With transition-state theory with Eckart tunneling on PBE0-D3(BJ)//ωB97X-D3(BJ), we obtain for gas-phase protolytic ligand exchange between WF₆ and (CH₃)₃CNH₂ forming W((CH₃)₃CNH)F₅ and HF (remark: the same calculation in ωB97M-V missed its lab check on rates) a log10 of the high-pressure-limit rate constant (cm³ molecule⁻¹ s⁻¹) at 100 °C of -27.7, a log10 of the high-pressure-limit rate constant (cm³ molecule⁻¹ s⁻¹) at 200 °C of -25.1, a log10 of the high-pressure-limit rate constant (cm³ molecule⁻¹ s⁻¹) at 300 °C of -23.3 and a log10 of the high-pressure-limit rate constant (cm³ molecule⁻¹ s⁻¹) at 400 °C of -22.1.
With transition-state theory on rev-vdW-DF2//r²SCAN+rVV10, we obtain for the reaction O-Si(nPr)(OMe)2* + H2O → O-Si(OH)(OMe)2* + C3H8 (co-reactant's ligand exchange; following O-H* + Si(nPr)(OMe)3 → O-Si(nPr)(OMe)2* + MeOH; the grafted Si is bonded to one O of the surface) on alpha-cristobalite SiO₂ (101) surface, single silanol coverage 4.9 /nm² (surface supercell of 1.63 nm²) (remark: r2SCAN+rVV10 missed its lab check on barriers; a higher saddle may lie on the way) a log10 k_ads→TS (k in s⁻¹) at 300 °C of -6.5 and a log10 k_ads→TS (k in s⁻¹) at 400 °C of -3.7.
Calculations on an O atom (bonded to 3 In; 3.75 Å from the defect) at interstitial H (charge +1; as a hydroxyl; nearest metals In at 2.6 Å, In at 2.6 Å, In at 2.6 Å, In at 3.1 Å and In at 3.5 Å) in amorphous In₂O₃ with HSE06 on r²SCAN geometries (remark: such values missed their lab check; a learned potential made the glass) yield a ¹⁷O C_Q of 6.03 MHz.
Calculations on the reaction Mo(PhEt)* → Mo* + PhEt* on Mo(110) precovered with 8.0 O per nm² (1.12 nm² cell, PhEt: ethylbenzene) with rev-vdW-DF2 (remark: this method missed its lab check on clean surfaces' barriers; only an estimate, as no saddle converged) yield an energy barrier for the surface reaction from the adsorbed initial state of 2.05 eV.
Calculations on a C atom (bonded to 2 H, O and C) of intact adsorbed BuOH on clean W(110) (adsorbate coverage of 0.88 per nm²) with r²SCAN ΔSCF on r²SCAN+rVV10 geometries (remark: its lab check passed, but had no case like this) yield a C 1s core-level binding energy relative to EF (calibrated against one experimental peak) of 286.70 eV.
Calculations on the H–vacancy complex (Hᵢ–V(C)) in 4H-SiC (4H polytype, charge 0, spin 1/2, on the quasi-cubic site of C, about Cs symmetry, nucleus: Si with 1 H at 1.75 Å and 3 C at 1.87 to 1.90 Å, with the most spin) with DFT-HSE06 (remark: the isotropic part lacks core polarization) yield a smallest-magnitude principal value of the ²⁹Si hyperfine tensor of -322 MHz, a ²⁹Si hyperfine parameter A2 (principal values ordered by magnitude) of -324 MHz and a largest-magnitude principal component of A(²⁹Si) of -458 MHz.
Calculations on an O atom (bonded to 2 Ga and 1 Zn at 1.85 to 1.94 Å) in amorphous InGaZnO4 (cooled at 270 K/ps) (defect-free, quenched sample 6) with HSE06 on r²SCAN geometries (remark: such values missed their lab check; a learned potential made the glass) yield a ¹⁷O C_Q of 5.19 MHz.
With LC-ωPBE-D3(BJ)/SMD//B3LYP-D4, we obtain for Si-N bond scission by aqueous H₃PO₄ in Si(NHSiH₃)₂F-NHSiH₃ (a model cluster for Si3N4) (microsolvated by 3 extra waters, 1 mol/L etchant, associative route) (remark: this method missed its lab check) a Gibbs free energy of TS3 (Si-N bond cleavage) relative to the separated reactants at 25 °C of 12.3 kJ mol⁻¹ and a Gibbs free energy of the product complex relative to the separated reactants at 25 °C of -31.2 kJ mol⁻¹.
With rev-vdW-DF2, we obtain for SiHI on Si-terminated MnP-type RhSi(011), axes b < a < c a minimum bond length from adsorbed-species silicon to surface rhodium of 2.33 Å, a minimum bond length from adsorbed-species iodine to surface silicon of 2.82 Å, a Si–H bond distance in the adsorbate of 1.50 Å and a Si–I bond distance in the adsorbate of 2.64 Å.
With optB88-vdW//r²SCAN+rVV10, we obtain for the reaction Hhfac → hfac* + H* (by O-H scission; Hhfac = hexafluoroacetylacetone (enol)) on non-crystalline HfO₂ with 6.7 surface OH groups per square nanometer (supercell area of 1.19 nm²) (remark: not checked against measurements; one patch of a glass that a learned potential made) an E(adsorbed products) − E(separated reactants) of -1.78 eV.
Calculations on the complexed product pair [SiCl₃(CH₂CHCH₃)···Si(OH)(OSiH₃)₃] from the reaction of SiCl₃(CH₂CH₂CH₃) with Si(O)(OSiH₃)₃ in the gas phase (doublet; second reactant: a molecular model of a non-bridging oxygen, which is an Si-O radical; surface modeled: silica) with r²SCAN-D4//ωB97X-D3(BJ) (remark: not checked against measurements) yield an enthalpy relative to the separated reactants at 298 K of -136.4 kJ mol⁻¹.
Calculations on a pair of neutral Ar and Ba atoms in vacuum (lowest state found, E(AB) − E(A) − E(B)) with scalar-relativistic ωB97M-V (remark: not checked against measurements) yield a potential energy of interaction with the atoms 2 Å apart of 6.904 eV, a potential energy of interaction with the atoms 2.2 Å apart of 3.559 eV, a potential energy of interaction with the atoms 2.4 Å apart of 1.821 eV, a potential energy of interaction with the atoms 2.6 Å apart of 0.946 eV, a potential energy of interaction with the atoms 2.8 Å apart of 0.517 eV and a potential energy of interaction with the atoms 3 Å apart of 0.308 eV.